First-principles data

* SnS (Pnma), -1.6% biaxial strain in the (010) plane: HSE calculated minimum direct band gap 1.121 eV [experiment: unstrained SnS (orthorhombic, Pnma): smallest direct gap 1.3 eV (bulk)]